DFT results

| Formula | Symmetry | Case | Functional | Remark | Marcus electron-capture barrier, q = +2 [eV] |
|---|---|---|---|---|---|
| α-quartz SiO2 | P3221 | C on O's site next to F on O's site, net spin 1 μB at charge +2 and 0 μB at charge +1, in a metastable form at charge +1 | DD-r2SCAN | one charge is never the lowest (negative U); a lower electronic state was found; the pair isn't bound at some charges; one vibration describes it poorly; such barriers missed their lab check, and real ones can be far lower | 1.46 |